DFT-r2SCAN predicts that monoclinic Ag2Au8Al intermetallic (C2/m) has a net magnetic moment μ of 0.00 μ_B/atom.
r²SCAN, with the LDA for the positron gives trigonal silver palladium fluoride Ag17PdF9 (P3m1) a bulk positron lifetime of 133 ps.
DFT-r2SCAN predicts that orthorhombic Sr8La4Cu3O6N6 (Immm) has a volumetric mass density of 5.70 g cm⁻³, an energy above the lowest-energy combination of other phases of 33 meV per atom, an atomisation energy per atom of 5.11 eV/atom and a density of states at the Fermi level of 0.12 per eV per atom.
RPBE predicts that a (100)-oriented cubic scandium zirconium nitride ScZr6N8 surface (Fm-3m) has an energy of hydrogen adsorption with the revised Perdew–Burke–Ernzerhof (RPBE) functional of -0.62 eV.
DFT-r2SCAN gives famatinite Cu3SbS4 (I-42m) a volumetric mass density of 4.72 g cm⁻³, an energy above the lowest-energy combination of other phases of 15 meV per atom, an atomisation energy per atom of 3.57 eV/atom and a density of states at the Fermi level of 0.12 per eV per atom. In experiments on Cu3SbS4 (I-42m), the density is 4.52 g/cm³ (famatinite, given as specific gravity).
r²SCAN+rVV10 gives RaSe3S4 (P3) a volumetric mass density of 4.25 g cm⁻³, an energy above the lowest-energy combination of other phases of 81 meV per atom and an atomisation energy per atom of 3.31 eV/atom.
DFT-r2SCAN predicts that orthorhombic ordered ZnSe0.5S0.5 (Pna2_1) has a modulus of elasticity in shear of 32 GPa and a Young modulus of 84 GPa.
r²SCAN+rVV10 predicts that CsPa3O2N4 (P-3m1) has an average volume per atom of 16.0 Å^3/atom.
r²SCAN+rVV10 gives the (132) surface of Li2Mg2Hg3Al2S9 (Cm) a surface energy σ of 0.63 J m-2.
an optimally tuned hybrid (PBE-based) predicts that 2H-SiC (P6_3mc) has a calculated direct–fundamental bandgap difference (optimally tuned hybrid functional) of 1.89 eV, a tuned short-range Hartree–Fock exchange fraction of 25.0 % and a quadratic spread of the Wannier function used to tune the functional of 1.99 Å².
r²SCAN+U predicts that monoclinic Cd2CoTeO6 (P2_1/c) has a volumetric mass density of 7.27 g cm⁻³ and an energy above the lowest-energy combination of other phases of 6 meV per atom.
DFT-r2SCAN predicts that orthorhombic yttrium selenide Y2Se3 (Fddd) has a ΔH_f of -2.20 eV/atom.